A molybdenum-for-aluminum substitution in 2H-aluminium nitride (charge +2, spin 1/2, about Cs symmetry, nucleus: Al with 4 N at 1.86 to 1.94 Å, 3.21 Å from the atom with the most spin, mean of 2 alike) was studied in r2SCAN on HSE06 geometries (remark: the isotropic part lacks core polarization), where its ²⁷Al Fermi contact coupling A$_{iso}$ equals 20.4 MHz and its ²⁷Al anisotropic hyperfine constant b (A∥ = a + 2b) equals 1.95 MHz.